{"compound": "the fcc Cu(111) / about 10 Å of melt-quenched Ti2ON / fcc Cu(111) junction", "system": "the lowest in energy of 3 small samples, listed from the bottom up, close-packed rows parallel, the two leads aligned", "method": "PBEsol + Landauer transport", "remark": "the same calculation in r2SCAN missed its lab check on sharp joins of pure metals; a learned potential made the glass; its magnetic state is unsure", "specific resistance [fΩ m²]": 3.40, "mean electron reflection probability [%]": 79.1, "Landauer conductance per area [×10¹⁵ S/m²]": 0.2329}
{"compound": "β-Ga2O3", "space_group": "C2/m", "system": "Ge on Ga's site next to interstitial O, in its lowest form at each charge", "method": "DD-r²SCAN", "remark": "not checked against measurements", "relaxation volume (charge +1, Fermi level at the valence band top) [Å³]": 6.8, "relaxation volume (charge +1, Fermi level at the conduction band bottom) [Å³]": 14.0, "slope of the formation energy with tensile biaxial strain in the (001) plane (charge +1, Fermi level at the valence band top) [meV/%]": -114, "slope of the formation energy with tensile strain under uniaxial stress along [100] (charge +1, Fermi level at the valence band top) [meV/%]": 25}
{"compound": "2V_S (adjacent, same sublayer) in free-standing monolayer 1T-ZrS2", "method": "rev-vdW-DF2", "remark": "depends on the cell's size; not checked against measurements", "formation energy when neutral (from α-S) [eV]": 5.75, "formation energy when neutral (Zr-rich) [eV]": 1.05, "formation energy when neutral (S-rich) [eV]": 5.75}
{"compound": "gas-phase dissociation MoCp(OH)2 → MoCp(OH) + OH", "method": "r²SCAN-D4//ωB97X-D3(BJ)", "remark": "not checked against measurements; a ground state's spin is unsure", "bond dissociation energy at 0 K [eV]": 3.73}
{"compound": "the gas-phase reaction Ba(acnac)2 → Ba(acnac) + acnac", "system": "acnac: 4-methylamino-3-penten-2-onato", "method": "ωB97M-V//PBE0-D3(BJ)", "remark": "not checked against measurements", "bond dissociation enthalpy at 298 K [kJ/mol]": 430.2, "Gibbs energy of reaction at 298 K and 1 bar [kJ/mol]": 371, "Gibbs energy of reaction at 500 K and 1 bar [kJ/mol]": 328, "Gibbs energy of reaction at 700 K and 1 bar [kJ/mol]": 286}
{"compound": "free pair of neutral silicon and silver atoms", "system": "lowest-energy spin-unrestricted solution found", "method": "scalar-relativistic r²SCAN", "net number of unpaired spins (0.5 Å apart)": 1, "net number of unpaired spins (0.6 Å apart)": 1, "net number of unpaired spins (0.7 Å apart)": 1, "net number of unpaired spins (0.9 Å apart)": 3, "net number of unpaired spins (1 Å apart)": 3, "net number of unpaired spins (1.1 Å apart)": 3}
{"compound": "MgO", "space_group": "Fm-3m, #225", "system": "magnesium–oxygen divacancy (V_Mg–V_O), most stable geometry for each charge state", "method": "HSE06", "remark": "not checked against measurements", "lowest principal value of the elastic dipole (positive if it expands the crystal) (charge 0) [eV]": 0.6, "middle principal value of the elastic dipole (positive if it expands the crystal) (charge 0) [eV]": 6.0, "highest principal value of the elastic dipole (positive if it expands the crystal) (charge 0) [eV]": 6.0}
{"compound": "IrCl(ads) → Ir(ads) + Cl(ads) on Si-covered Ir(111) (16.5 Si atoms/nm²)", "system": "cell cross-section 1.03 nm^2", "method": "harmonic transition-state theory on rev-vdW-DF2", "remark": "this method missed its lab check on clean surfaces' barriers; the surface itself rearranges; the layer has a lower arrangement that the search missed; the saddle has no imaginary mode on a rigid slab; counts from the reactant's rearranged layer; the top may be too high, as its layer is in a higher form than the reactant's; the layer is metastable", "log10 of the backward rate constant in s⁻¹ (300 °C, per site at unit coverages)": 3.8}
{"compound": "7-layer stack of H-MoTe2 in AbA BcB CaC AbA BcB CaC AbA stacking", "system": "stacking listed bottom to top, anions in uppercase", "method": "r²SCAN+rVV10", "remark": "not checked against measurements", "share of the valence band maximum on layer 6 from the bottom [%]": 52, "share of the valence band maximum on layer 7 from the bottom [%]": 22, "conduction band minimum relative to the vacuum above (at 0.60 of the way from Γ to K) [eV]": -4.220, "share of the conduction band minimum on layer 1 from the bottom [%]": 29, "share of the conduction band minimum on layer 2 from the bottom [%]": 40, "share of the conduction band minimum on layer 3 from the bottom [%]": 22}
{"compound": "N on O's site in amorphous In-Zn oxide (In:Zn = 1:5)", "system": "at an O site originally bonded to Zn at 1.96 Å, Zn at 1.98 Å, Zn at 2.00 Å, In at 2.23 Å", "method": "r2SCAN", "remark": "a learned potential made the glass; not checked against measurements, and a related check on crystals missed; one site in one model; in a larger cell the conduction band may take its electrons", "transition level above valence band (+1/-1) [eV]": 0.32}
{"compound": "polar orthorhombic ZrO2 (space group 29) with cation-site Sr at 3.12% and compensating O vacancies on 1.56% of the O sublattice", "system": "lattice-matched to the polar phase's (111) plane under +2% biaxial strain, own minimum-energy orientation, cation disorder from a single Zr31SrO63 SQS", "method": "LDA", "remark": "not checked against measurements", "shortest edge of the pseudocubic cell [Å]": 5.063, "middle edge of the pseudocubic cell [Å]": 5.085, "longest edge of the pseudocubic cell [Å]": 5.262}
{"compound": "In-Ga-Zn oxide (amorphous, 2:1:1 metal atomic ratio)", "system": "O atom (bonded to 2 In and 1 Zn at 1.94 to 2.11 Å), quenched sample no. 4, free of defects", "method": "LAK on r²SCAN geometries", "remark": "such values missed their lab check; a learned potential made the glass", "quadrupole coupling C_Q of ¹⁷O [MHz]": -5.01}
{"compound": "NH3 adsorbed on Ru(0001) precovered with 1.9 chd per nm²", "system": "1.59 nm² cell, chd: 1,3-cyclohexadiene", "method": "RPBE//rev-vdW-DF2", "remark": "the same calculation in rev-vdW-DF2 missed its lab check on clean surfaces; the clean surface's cell may differ in width", "change in adsorption energy from the clean surface (positive if weaker) [eV]": 0.38}
{"compound": "polar orthorhombic (Pca21) HfO2 with Al on 6.25% of the cation sites and compensating vacancies on 1.56% of the O sites", "system": "(111) film at +1% biaxial strain, one quasi-random Hf30Al2O63 cell, single domain, axis 1 the long one and 3 along the polarization as counted from fluorite", "method": "LDA", "remark": "not checked against measurements", "elastic constant C44 [GPa]": 76, "elastic constant C55 [GPa]": 64, "elastic constant C66 [GPa]": 111}
{"compound": "the gas-phase ion-pair formation e⁻ + RhCl(CO) → RhCl⁻ + CO⁺ + e⁻", "method": "ωB97M-V//ωB97X-D3(BJ)", "remark": "not checked against measurements; a ground state's spin is unsure; spin-contaminated", "thermochemical threshold energy at 0 K [eV]": 14.40}
{"compound": "gas-phase dissociative ionization e⁻ + InCl2(OSiMe3) → InCl2 + OSiMe3⁺ (rearranged) + 2 e⁻", "method": "PBE0-D3(BJ)//ωB97X-D3(BJ)", "remark": "not checked against measurements", "thermochemical threshold energy at 0 K [eV]": 9.54}